silver copper selenide Ag3CuSe2 [Ibam, No. 72]; HSE06; calculated VBM–CBM gap: 1.01 eV